PET-OMat-S (machine-learned potential) run on ZrGeSi (F222), (110) surface, 8.9 Å film finished: E_surf = 1.72 J m-2
DFT (r2SCAN) run on Ti6CN5 (C2/m), (010) surface, 9.0 Å film finished: theoretical band gap = 0.00 eV
DFT-PBEsol run on WMo2C3 (Cm) finished: enthalpy of formation = -0.23 eV per atom
DFT (r2SCAN) run on Ta3NbO10 (P1) (remark: doubtful: it includes the strain energy of another functional's geometry) finished: enthalpy of formation = -3.04 eV per atom
DFT-PBEsol run on Hf2P2S (P-3m1) finished: volume per atom = 17.6 Å³/atom
r²SCAN+D3(BJ) run on As₃SbSe₂Te₄ (Pm), S replacing Se (6-fold site), 1 out of 8 finished: theoretical energy gap between occupied and unoccupied states = 0.000 eV
MS2 run on Ge₄H, atomically thin sheet, Cl substituted for the outermost H atoms finished: E_vac − E_CBM = 5.75 eV
DFT-PBEsol run on TaNbO₅ (Pm), neutral Ta monovacancy, 28 atoms/cell (remark: doubtful: the moment doesn't fit the electron count, so bands are partly filled on this k-mesh) finished: theoretical largest energy gap near the Fermi level = 1.345 eV, theoretical energy gap between occupied and unoccupied states = 0.000 eV
PBE+rVV10L run on D022-TiGa3 (I4/mmm) finished: density of states N(E) averaged over approximately EF ± 0.2 eV = 0.378 states/eV per atom, average electron speed at the Fermi level = 5.364 10⁵ m/s
DFT-PBEsol run on ScTlS₂(112̄0) surface (P6₃/mmc), t_film = 7.5 Å finished: theoretical minimum vertical band gap = 1.659 eV
DFT-PBEsol run on AlGa₃As₄ (Pm3̄m) finished: density of states N(E) averaged over approximately EF ± 0.4 eV = 0.480 states/eV per atom
DFT (LDA) run on Pd₃PtTe₄, film with its surfaces parallel to the (101̄0) planes, thickness ~7 Å, Se replacing the outermost Te atoms finished: work function Φ = 5.45 eV